HSE06 on r2SCAN geometries run on amorphous form of InGaZnO4, Zn atom (bonded to 4 O; to 5 O without the defect; 2.50 Å from the defect) at an O vacancy holding one H (charge -1; as H on metal; the missing O was bonded to 2 In, 1 Ga and 1 Zn; nearest metals In at 1.6 Å, In at 2.0 Å, Zn at 2.2 Å, Ga at 3.3 Å and Ga at 3.4 Å) (remark: such values missed their lab check; a learned potential made the glass; metals trap two of the electrons, and in HSE06 such forms are almost never as stable as charge +1) finished: quadrupole coupling C_Q of ⁶⁷Zn = 36.1 MHz
r2SCAN run on amorphous In-Ga-Zn-O (In:Ga:Zn = 1:3:6), Zn atom (bonded to 4 O and 1 H; to 5 O without the defect; 2.20 Å from the defect) at an O vacancy holding one H (charge -1; as H on metal; the missing O was bonded to 2 Ga and 2 Zn; nearest metals Ga at 1.8 Å, Ga at 2.2 Å, Zn at 2.4 Å, Zn at 2.6 Å and Zn at 2.9 Å) (remark: such values missed their lab check; a learned potential made the glass; metals trap two of the electrons, and in HSE06 such forms are almost never as stable as charge +1) finished: quadrupole coupling C_Q of ⁶⁷Zn = -21.0 MHz, field-gradient asymmetry η = 0.37
r2SCAN with semicore states run on amorphous In-Zn mixed oxide with a molar In-to-Zn ratio of 1:5, Zn atom (bonded to 4 O at 1.97 to 2.01 Å), defect-free, melt-quenched sample 2 (remark: such values missed their lab check; a learned potential made the glass) finished: quadrupole coupling C_Q of ⁶⁷Zn = -18.5 MHz
r2SCAN run on amorphous Ga-Zn mixed oxide with a molar Ga-to-Zn ratio of 1:5, Zn atom (with a share of the trapped electrons; neighbours O at 1.95, 2.08 and 2.09 Å; nearest metal Zn at 2.49 Å; 1.3 Å from the defect) at an O vacancy (charge 0; the missing O was bonded to 1 Ga and 3 Zn; nearest metals Zn at 1.3 Å, Zn at 1.6 Å, Zn at 1.8 Å, Ga at 2.3 Å and Zn at 3.3 Å) (remark: such values missed their lab check; a learned potential made the glass) finished: quadrupole coupling C_Q of ⁶⁷Zn = -21.8 MHz, field-gradient asymmetry η = 0.51
LAK on r2SCAN geometries run on amorphous In-Zn oxide (In:Zn = 5:1), Zn atom (bonded to 4 O at 1.93 to 2.03 Å), defect-free, quenched sample 1 (remark: such values missed their lab check; a learned potential made the glass) finished: quadrupole coupling C_Q of ⁶⁷Zn = 22.1 MHz
r2SCAN run on amorphous In-Zn oxide (In:Zn = 1:1), Zn atom (bonded to 4 O at 1.98 to 2.04 Å), defect-free, quenched sample 3 (remark: such values missed their lab check; a learned potential made the glass; the sign means little, as η is near 1) finished: quadrupole coupling C_Q of ⁶⁷Zn = 17.5 MHz, field-gradient asymmetry η = 1
LAK on r2SCAN geometries run on amorphous In-Ga-Zn oxide (In:Ga:Zn = 2:1:1), Zn atom (bonded to 3 O and 1 H; to 4 O without the defect; 1.81 Å from the defect) at an O vacancy holding one H (charge +1; as H on metal; the missing O was bonded to 2 In and 2 Zn; nearest metals Zn at 1.8 Å, Zn at 2.0 Å, In at 2.3 Å, In at 2.6 Å and Ga at 3.4 Å) (remark: such values missed their lab check; a learned potential made the glass) finished: quadrupole coupling C_Q of ⁶⁷Zn = -15.4 MHz
r2SCAN run on amorphous Ga-Zn mixed oxide with a molar Ga-to-Zn ratio of 1:2, Zn atom (bonded to 4 O; 2.98 Å from the defect) at an O vacancy (charge 0; the missing O was bonded to 4 Zn; nearest metals Zn at 1.5 Å, Zn at 1.5 Å, Zn at 1.8 Å, Ga at 2.9 Å and Zn at 3.0 Å) (remark: such values missed their lab check; a learned potential made the glass) finished: quadrupole coupling C_Q of ⁶⁷Zn = 22.8 MHz, field-gradient asymmetry η = 0.83